DFT results

We ran HSE06 on Na substitutional at the Sn site of freestanding single-layer 1T-SnS₂ (remark: such values missed their lab check) and found that its E(−/2−) - E_VBM is 2.88 eV, its E_CBM - E(−/2−) is -0.35 eV and its CTL (-1/-2) w.r.t. vacuum is -4.57 eV. We ran HSE06 on the Ta interstitial in cubic ordered In₀.₇₅Al₀.₂₅As in #215 (an ordered alloy) (remark: a lower state may be missing; spin-orbit coupling matters here, and is left out; less sure for a partly filled d or f shell; a charge may not be stable; an unsure finite-size correction; this method missed its lab check) and found that its E(5+/4+) - E_VBM is 0.06 eV and its E_CBM - E(5+/4+) is 0.98 eV. When Ag at the Zr position in monoclinic zirconium(IV) oxide in #14 (in its lowest form at each charge) is calculated with HSE06 (remark: not checked against measurements), the E(2−/3−) - E_VBM is 2.80 eV, the shift per unit pressure of the (-2/-3) defect level measured from the valence band edge, ET − EV is 31 meV/GPa and the d[EC − ε(-2/-3)]/dP is -34 meV/GPa. We ran rev-vdW-DF2 on a vacancy of W in free-standing monolayer WSe2 (2H) under 2% biaxial compression (remark: such values missed their lab check) and found that its E(−/2−) - E_VBM is 1.79 eV, its E_CBM - E(−/2−) is -0.25 eV and its CTL (-1/-2) w.r.t. vacuum is -3.44 eV. We ran DD-RSH-CAM on the Si interstitial in h-boron nitride in #194 (remark: a lower state may be missing; a charge may not be stable; this method missed its lab check) and found that its E(2+/+) - E_VBM is 3.13 eV, its E_CBM - E(2+/+) is 3.60 eV, its E(+/0) - E_VBM is 3.36 eV and its E_CBM - E(+/0) is 3.37 eV. When the Pt interstitial in zinc blende indium monophosphide in #216 is calculated with r²SCAN+rVV10 with HSE06 band edges (remark: a lower state may be missing; spin-orbit coupling matters here, and is left out; less sure for a partly filled d or f shell; a charge may not be stable), the E(2+/+) - E_VBM is 0.02 eV and the E_CBM - E(2+/+) is 1.39 eV. We ran HSE06 on S at the Si position in 4H-carborundum in #186 (on the quasi-cubic site of Si, net spin 0 μB at charge +2 and 1 μB at charge +1) (remark: the same atoms are lower as another defect) and found that its E(2+/+) - E_VBM is 2.09 eV and its E_CBM - E(2+/+) is 1.05 eV. When an adatom of Ge on free-standing monolayer 2H-WS2 is calculated with dielectric-dependent range-separated hybrid r²SCAN (remark: such values missed their lab check), the E(2+/+) - E_VBM is 0.26 eV, the E_CBM - E(2+/+) is 2.67 eV, the CTL (+2/+1) w.r.t. vacuum is -6.17 eV, the E(+/0) - E_VBM is 1.20 eV, the E_CBM - E(+/0) is 1.72 eV and the CTL (+1/0) w.r.t. vacuum is -5.23 eV. We ran r²SCAN+rVV10 + spin-orbit coupling on In_Sn defect in a free-standing SnO monolayer (remark: such values missed their lab check) and found that its E(+/0) - E_VBM is 0.23 eV, its E_CBM - E(+/0) is 3.17 eV, its CTL (+1/0) w.r.t. vacuum is -5.63 eV, its E(0/−) - E_VBM is 1.55 eV, its E_CBM - E(0/−) is 1.86 eV and its CTL (0/-1) w.r.t. vacuum is -4.31 eV. We ran r2SCAN on a vacancy of Zn next to a vacancy of Zn in InGaZnO4 in P2/m (with its cations ordered, in its lowest form at each charge) (remark: the pair may not be bound; not checked against measurements) and found that its E(−/3−) - E_VBM is 0.97 eV, its shift per unit pressure of the (-1/-3) defect level measured from the valence band edge, ET − EV is -5 meV/GPa and its d[EC − ε(-1/-3)]/dP is 25 meV/GPa. We ran r²SCAN+rVV10 with HSE06 band edges on Gd on Mo's site in 2H-MoS2 in P63/mmc (remark: a charge may not be stable; this method missed its lab check; 4f levels left out) and found that its E(2−/3−) - E_VBM is 1.41 eV and its E_CBM - E(2−/3−) is 0.07 eV. When a substitutional Sn atom complexed with the H interstitial in diamond cubic elemental silicon (net spin 1 μB at charge 0 and 0 μB at charge -1) is calculated with r2SCAN (remark: one charge is never the lowest (negative U); this method missed its lab check), the E(0/−) - E_VBM is 0.38 eV and the E_CBM - E(0/−) is 0.40 eV. We ran r2SCAN on a Hf monovacancy in zircon-type hafnium(IV) silicate (net spin 0 μB at charge -2 and 1 μB at charge -3) (remark: one charge is never the lowest (negative U); less sure for a partly filled level; this method missed its lab check) and found that its E(2−/3−) - E_VBM is 1.13 eV and its E_CBM - E(2−/3−) is 4.87 eV. We ran DD-RSH-CAM on Be at the Ge position in tetragonal ordered Ge₀.₂₅Si₀.₇₅ in #115 (an ordered alloy) (remark: may be too deep; this method missed its lab check) and found that its E(−/2−) - E_VBM is 0.58 eV and its E_CBM - E(−/2−) is 0.32 eV. We ran HISS on a vacancy of Ga in zinc-blende GaAs in F-43m (net spin 3 μB at charge 0 and 2 μB at charge -1) (remark: the spin is unsure; this method missed its lab check) and found that its E(0/−) - E_VBM is 0.39 eV and its E_CBM - E(0/−) is 1.32 eV. When the B interstitial in wurtzite beryllium monoxide is calculated with G0W0 from r²SCAN + r²SCAN relaxation energies (remark: a lower state may be missing; the guest may have taken a host atom's site; an unsure finite-size correction; the host's gap may be too narrow; not converged with the cell's size; not checked against measurements), the E(3+/+) - E_VBM is 5.44 eV. We ran PBEsol on r²SCAN geometries on an extra Cu atom in amorphous MgAl2O4 (mean over cells' lowest sites) (remark: not checked against measurements; a learned potential made the glass) and found that its E(2+/+) - E_VBM is 0.30 eV and its E(+/−) - E_VBM is 3.06 eV. We ran DD-RSH-CAM on Mo at the B position in monoclinic Al₇BN₈ in #8 (an ordered alloy) (remark: less sure for a partly filled d or f shell; the carriers may be the host's own; a charge may not be stable) and found that its E(−/3−) - E_VBM is 5.56 eV and its E_CBM - E(−/3−) is 0.36 eV. When Si at the Al position in w-aluminium nitride (net spin 1 μB at charge 0 and 0 μB at charge -1) is calculated with HSE06 (remark: one charge is never the lowest (negative U)), the E(0/−) - E_VBM is 5.38 eV and the E_CBM - E(0/−) is 0.22 eV. We ran DD-r²SCAN on Sc at the Ga position complexed with a N monovacancy in hexagonal gallium mononitride (net spin 0 μB at charge +3 and 1 μB at charge +2, in a metastable form at charge +3) (remark: the pair isn't bound at some charges) and found that its E(3+/2+) - E_VBM is 0.35 eV and its E_CBM - E(3+/2+) is 3.34 eV. We ran HSE06 on r²SCAN geometries on an interstitial Al impurity in hydrogenated silicon nitride dielectric (amorphous SiN:H, [H] = 20 at.%) (mean over cells' lowest sites) (remark: not checked against measurements; the glass is a bond-switching model; the guest binds to a flaw of the glass in some cells) and found that its E(3+/+) - E_VBM is 1.14 eV. When S on Sn's site in free-standing monolayer SnS (puckered) is calculated with r²SCAN+rVV10 (remark: the same atoms are lower as another defect; an unsure charge correction; such values missed their lab check), the E(0/2−) - E_VBM is 0.77 eV, the E_CBM - E(0/2−) is 1.10 eV and the CTL (0/-2) w.r.t. vacuum is -4.18 eV. We ran G0W0 from r²SCAN + r²SCAN relaxation energies on Mg at the Ta position in LiNbO3-type lithium metatantalate (remark: the host's gap is unsure; the carriers probably lie mostly on the host's atoms; not converged with the cell's size; not checked against measurements) and found that its E(+/0) - E_VBM is 1.68 eV. We ran HSE06 on in-plane O_Te + V_Te pair in a suspended 2H-MoTe₂ monolayer (remark: the defect holds the carrier little better than the perfect sheet does; such values missed their lab check) and found that its E(−/2−) - E_VBM is 1.92 eV, its E_CBM - E(−/2−) is -0.35 eV and its CTL (-1/-2) w.r.t. vacuum is -3.30 eV. When Mg at the Ti position complexed with N at the O position in anatase titanium(IV) oxide (in its lowest form at each charge) is calculated with r2SCAN (remark: the pair may not be bound; not checked against measurements), the E(0/3−) - E_VBM is 1.62 eV, the shift per unit pressure of the (0/-3) defect level measured from the valence band edge, ET − EV is -13 meV/GPa and the d[EC − ε(0/-3)]/dP is 9 meV/GPa. We ran r²SCAN with HSE06 band edges + a polaron self-interaction correction on Na at the Al position in B3 aluminum monophosphide and found that its E(−/2−) - E_VBM is 1.46 eV and its E_CBM - E(−/2−) is 0.82 eV. When the F interstitial in trigonal tellurium in #152 is calculated with r²SCAN+rVV10 with HSE06 band edges (remark: an unsure finite-size correction; a lower state may be missing; spin-orbit coupling matters here, and is left out; this method missed its lab check), the E(+/−) - E_VBM is 0.34 eV and the E_CBM - E(+/−) is 0.27 eV. When Zn at the Si position in orthorhombic disilicon dinitride oxide in #36 (net spin 3 μB at charge +1 and 2 μB at charge 0, in a metastable form at charge 0) is calculated with r2SCAN (remark: the spin is unsure; this method missed its lab check), the E(+/0) - E_VBM is 0.03 eV and the E_CBM - E(+/0) is 5.60 eV. We ran DD-RSH-CAM + a hydrogenic model with r²SCAN's band mass on Ge at the Te position in alpha-diantimony tritelluride (on the 6c site with 3 Sb neighbours at a mean 3.00 Å) (remark: an unsure finite-size correction; spin-orbit coupling matters here, and is left out; this method missed its lab check) and found that its E(0/−) - E_VBM is 0.00 eV, its E_CBM - E(0/−) is 0.28 eV, its E(−/2−) - E_VBM is 0.00 eV and its E_CBM - E(−/2−) is 0.28 eV. When Y at the Si position in α-quartz silicon(IV) oxide (net spin 2 μB at charge +1 and 1 μB at charge 0) is calculated with HSE06 (remark: it has rearranged away from the named sites; the same atoms are lower as another defect), the E(+/0) - E_VBM is 1.04 eV and the E_CBM - E(+/0) is 6.78 eV. We ran G0W0 from r²SCAN + r²SCAN relaxation energies on the Ag interstitial in m-hafnium(IV) oxide (remark: a lower state may be missing; less sure for a partly filled d or f shell; the carriers may be the host's own; an unsure finite-size correction; the host's gap may be too narrow; not converged with the cell's size; not checked against measurements) and found that its E(3+/2+) - E_VBM is 1.09 eV. We ran r2SCAN on interstitial Rh in beta-Si3N4 in P63/m (net spin 2 μB at charge +1 and 1 μB at charge 0) (remark: this method missed its lab check) and found that its E(+/0) - E_VBM is 2.51 eV and its E_CBM - E(+/0) is 2.47 eV.